First-principles data

| Compound | Space group | Method | Reflectance (450 nm) [%] | Reflectance (550 nm) [%] | Reflectance (633 nm) [%] | Reflectance (650 nm) [%] |
|---|---|---|---|---|---|---|
| Ti4Ir3Cu | #69 | DFT-r2SCAN | 46 | 48 | 53 | 54 |
| CaMgAl | #38 | DFT-r2SCAN | 62 | 63 | 71 | 72 |
| Sr2Au3Al | Pmm2 | DFT-r2SCAN | 50 | 46 | 56 | 61 |
| Ca3PdAl3Si2 | #189 | DFT-r2SCAN | 51 | 56 | 50 | 48 |